Mn2Zn5 (C2/c)
functional: PET-OMat-S (machine-learned potential)
remark: not the ground state
formation enthalpy: 0.01 eV/atom